Crystal  Symmetry  Functional  Remark  Highest-frequency Γ mode without LO–TO splitting [cm-1]
cubic Pd4CuIn  F-43m, no. 216  PBEsol  without LO-TO splitting  347